Simulation summary

NbV5 in P-3m1 was studied in SCAN, where its calculated band gap equals 0.00 eV. Ni2B in I4/mcm (-0.5% uniaxial strain parallel to [001]) was studied in LDA (VWN), where its calculated band gap equals 0.00 eV. Experiment gives unstrained Ni2B (I4/mcm) a band gap of 0 eV (metallic, no gap). Mg3S2Te in Immm was studied in hybrid DFT (HSE06), where its calculated band gap equals 1.62 eV. Within BLYP, PtRhNiAl3 in P4mm is found to have a calculated band gap of 0.00 eV.